Formula, Space group, Functional, Result
BaH2SiP4O14, #2, r²SCAN, density ρ 3.32 g/cm3; energy relative to the most stable decomposition products -11 meV/atom; cohesive energy (E_coh) 5.36 eV per atom
CsClF, #139, rev-vdW-DF2, density ρ 3.65 g/cm3
CdSiSe2S, #12, r²SCAN, density ρ 4.15 g/cm3; energy relative to the most stable decomposition products 18 meV/atom; cohesive energy (E_coh) 3.43 eV per atom
Zr2Ag2Tl, I4/mmm, r²SCAN, density ρ 9.83 g/cm3; energy relative to the most stable decomposition products 64 meV/atom; cohesive energy (E_coh) 3.90 eV per atom; DOS at the Fermi level 0.67 per eV per atom